First-principles data

compound; symmetry; case; theory; remark; result; measured
gas-phase dissociative ionization e⁻ + PdCp(NH2) → PdCp + NH2⁺ + 2 e⁻; -; -; r2SCAN-D4//ωB97X-D3(BJ); "not checked against measurements; a structure keeps a stray imaginary mode"; thermochemical threshold energy at 0 K 13.56 eV; -
low-density amorphous structure of InGaZnO4 at 5.53 grams per cubic centimetre; -; In atom (bonded to 6 O at 2.06 to 2.46 Å), defect-free, quenched sample 2; r2SCAN with semicore states; "such values missed their lab check, which had only other elements; a learned potential made the glass; the sign means little, as η is near 1"; quadrupole coupling C_Q of ¹¹⁵In 247 MHz; -
3C-SiC; -; point defect P_i, charge +5, no free-carrier scattering, 1e20 defects/cm³; PBEsol (partly with r2SCAN force constants) + T-matrix and Boltzmann transport; "the same calculation in r2SCAN missed its lab check on dopants that give free carriers; the defect's scattering is probably a little low"; "mean phonon-defect scattering rate (2 THz) 1.2 ns⁻¹; mean phonon-defect scattering rate (3 THz) 12 ns⁻¹; mean phonon-defect scattering rate (4 THz) 180 ns⁻¹; mean phonon-defect scattering rate (6 THz) 94 ns⁻¹; mean phonon-defect scattering rate (8 THz) 190 ns⁻¹; mean phonon-defect scattering rate (12 THz) 230 ns⁻¹"; -
gaseous SnHI3; -; name: hydridotriiodotin; ωB97M-V//ωB97X-D3(BJ); "not checked against measurements; probably a little low, as the bonds to iodine come out too short"; "vertical electron affinity 1.06 eV; anion vertical detachment energy 2.95 eV"; -
bilayer of α-In2Se3 (fourfold side down) sliding from AbBcA BaAcB to AbBcA CbBaC stacking; -; sites lettered from the bottom, anions in capitals; rev-vdW-DF2; "not checked against measurements; rough, as the gap is nearly or fully closed; a layer's own planes slip at some shifts, so it may keep its form only by symmetry; sensitive to the choice of valence shells; a change to the β form may be easier than sliding"; "sliding barrier (out of AbBcA CbBaC stacking) 22.80 meV per unit cell; sliding barrier per area (out of AbBcA CbBaC stacking) 1.600 meV/Å²; sliding barrier (out of AbBcA BaAcB stacking) 21.34 meV per unit cell"; -
amorphous HfO2 with 6.7×10¹⁴ OH/cm²; -; reaction OH* + EtOH → OEt* + H2O (EtOH = ethanol), 1.19 nm² cell, gas at 10 Pa; transition-state theory on HSE06-D3(BJ)//r2SCAN+rVV10; "not checked against measurements; one patch of a glass that a learned potential made"; "Arrhenius activation energy of desorption of the gaseous product (250 °C) 0.74 eV; log10 of the rate constant of desorption of the gaseous product in s⁻¹ (250 °C) 9.3"; -
α-quartz SiO2; P3221; Zn on Si's site, net spin 0 μB at charge 0 and 1 μB at charge -1; HISS; "a lower electronic state was found; such values missed their lab check"; "vertical emission energy if radiative (electron capture at charge 0) 0.28 eV; vertical photoionization energy (hole release from charge 0) 8.69 eV"; -
an isolated pair of neutral Pd and Hf atoms; -; lowest electronic state found, spin-unrestricted; scalar-relativistic PBE0; unlike r2SCAN's; net number of unpaired spins (0.6 Å apart) 2; -
a regular O atom near the interface of amorphous Al2O3 on amorphous InGaZn4O7; -; 3.0 Å into the amorphous Al2O3 from interface 2, total charge +1, reaction: O-H → H on another O, sought towards the channel's middle; r2SCAN + transition-state theory with a kT/h prefactor; "one path at one site in one model; not checked against measurements"; "log10 of the zero-point-corrected reverse rate per second (at 125 °C) 2.8; log10 of the zero-point-corrected reverse rate per second (at 400 °C) 7.2"; -
reaction Pt(CO)2(NH3)(g) + e⁻ → Pt(CO)2⁻(g) + NH3(g); -; -; ωB97M-V//ωB97X-D3(BJ); not checked against measurements; thermochemical threshold energy at 0 K -0.38 eV; -
decomposition of adsorbed RhO(acac) to adsorbed Rh(acac) and an adsorbed O atom on Rh(211); -; acac: acetylacetonate; RPBE//rev-vdW-DF2; this method puts whole depositions too far uphill; reaction energy (each species adsorbed separately) -0.20 eV; -
a free-standing (001) film of 2 cation layers cut from polar orthorhombic (Pca21) ZrO2; -; polar axis c, with 1 × (OH⁻ added on the positive face and H⁺ added on the negative face) per 27 Å² cell; one-shot HSE06 on r2SCAN+rVV10 orbitals and geometries; "not checked against measurements; it may have no barrier to the lower form; only metastable"; "surface energy (mean of both faces, relative to the crystal and free H2O at 0 K) 1.05 J/m2; energy relative to the bulk monoclinic (P21/c) phase and free H2O at 0 K 935.1 meV per cation"; -
clean α-Al2O3(0001); -; N atom (bonded to N and C) of intact adsorbed benzotriazole, coverage 0.73 per nm²; r2SCAN+rVV10; -; "bond length N-N 1.30 Å; bond length N-C 1.36 Å; height above the adsorbate-free surface's top heavy atom 3.4 Å"; -
the gas-phase dissociative electron attachment e⁻ + InH2Br → InH2 + Br⁻; -; -; PBE0-D3(BJ)//ωB97X-D3(BJ); not checked against measurements; thermochemical threshold energy at 0 K 0.39 eV; -
gas-phase reaction AlMe2Cl(NHMe2) → AlMe2Cl + HNMe2; -; -; PBE0-D3(BJ); -; "Al-N distance to the leaving ligand in the reactant 2.044 Å; total Wiberg-Mayer bond order to the leaving ligand 0.40; relaxed force constant of the bond that breaks 119 N/m; Bader charge on the leaving ligand in the reactant 0.02 e; electronic dissociation energy to unrelaxed fragments 173 kJ/mol"; -
amorphous indium gallium zinc oxide with an atomic ratio of In:Ga:Zn = 4:2:3; -; "O atom (bonded to 2 In and 2 Zn; 3.01 Å from the defect) at an O vacancy (charge +2; the missing O was bonded to 2 In, 1 Ga and 1 Zn; nearest metals Zn at 1.8 Å, Ga at 2.5 Å, In at 2.6 Å, In at 2.7 Å and Zn at 3.5 Å)"; r²SCAN; "not checked against measurements; a learned potential made the glass; the structure isn't a minimum in HSE06; without the cell's charged background, about 0.2 eV higher per unit of positive charge; with the core hole its sign may differ"; "initial-state O 1s binding-energy shift (relative to its element's mean in the defect-free film) 0.21 eV; initial-state O 1s binding-energy shift (relative to the same atom without the defect) 0.06 eV"; -
amorphous ternary oxide containing indium and gallium in a mole ratio of 1 to 1; -; "O atom (bonded to 1 In and 2 Ga; 2.90 Å from the defect) at an O vacancy (charge +2; the missing O was bonded to 2 In and 1 Ga; nearest metals In at 2.1 Å, Ga at 2.5 Å, In at 2.6 Å, In at 3.2 Å and In at 3.3 Å)"; LAK on r2SCAN geometries; "such values missed their lab check; a learned potential made the glass; includes a lasting rearrangement of the glass"; quadrupole coupling C_Q of ¹⁷O 5.07 MHz; -
gas-phase reaction YCp2Ph → YCp2 + Ph; -; -; a collision-limit estimate on ωB97M(2)//PBE0-D3(BJ); not checked against measurements; "log10 of an upper bound on the high-pressure rate constant in s⁻¹ (200 °C) -19.1; log10 of an upper bound on the high-pressure rate constant in s⁻¹ (300 °C) -12.4; log10 of an upper bound on the high-pressure rate constant in s⁻¹ (400 °C) -7.7"; -
cubic Ir (501) surface; Fm-3m; unreconstructed, vicinal to (100); RPBE on rescaled PBEsol geometries; not checked against measurements; work function 5.15 eV; Ir (fcc, Fm-3m): work function = 5.27 eV (298 K)
vapor-phase conversion of AlCl3 and Si2H6 into AlHCl2 and SiH3SiH2Cl by exchange of ligands; -; -; transition-state theory with Eckart tunneling on r2SCAN-D4//ωB97X-D3(BJ); not checked against measurements; "log10 of the rate constant in cm³ molecule⁻¹ s⁻¹ (100 °C, high-pressure limit) -22.4; log10 of the rate constant in cm³ molecule⁻¹ s⁻¹ (200 °C, high-pressure limit) -20.7; log10 of the rate constant in cm³ molecule⁻¹ s⁻¹ (300 °C, high-pressure limit) -19.5; log10 of the rate constant in cm³ molecule⁻¹ s⁻¹ (400 °C, high-pressure limit) -18.7"; -
surface reaction CCHO* + O* ⟶ CCO* + OH* on the Ru(10-15) slab; -; -; harmonic transition-state theory on r2SCAN+rVV10//rev-vdW-DF2; the same calculation in rev-vdW-DF2 missed its lab check on barriers; "log10 of the forward rate constant in s⁻¹ (200 °C, per site at unit coverages) -9.6; log10 of the forward rate constant in s⁻¹ (300 °C, per site at unit coverages) -5.5; log10 of the forward rate constant in s⁻¹ (400 °C, per site at unit coverages) -2.7; log10 of the backward rate constant in s⁻¹ (300 °C, per site at unit coverages) -2.1"; -
gas-phase ion-pair formation e⁻ + W(CO)4(CNMe) → W(CO)4⁺ + CNMe⁻ (as loosely held pieces) + e⁻; -; CNMe: methyl isocyanide; ωB97M-V//ωB97X-D3(BJ); "not checked against measurements; far from the other functionals"; thermochemical threshold energy at 0 K 10.12 eV; -
bare Mo(110) facet; -; "reaction Ru(dmbd)(CO)3 → Ru(dmbd)(CO)2* + CO* (dissociative adsorption; dmbd = 2,3-dimethylbutadiene), 1.12 nm² cell"; r2SCAN+rVV10; not checked against measurements; "adsorption energy before reaction (negative if bound) -5.59 eV; reaction energy (from the separated reactants to the product) -5.58 eV; reaction energy (from the separated reactants to the product, at the best site found) -5.93 eV"; -
gaseous SbMe2(NCO)⁻; -; doublet, anion of: (isocyanato)dimethylantimony; ωB97X-D3(BJ); -; zero-point energy 2.290 eV; -